First-principles data

At the r2SCAN+D3(BJ)-ATM level, the (11-20) surface plane of Hg3CdTe4 in R3m (t_film = 6.9 Å) shows an electron affinity of 4.00 eV.